DFT results

r²SCAN run on Mg2Y2HgAu3 (I4mm) (remark: without LO-TO splitting) finished: maximum zone-center phonon frequency (no LO-TO splitting) = 221 cm⁻¹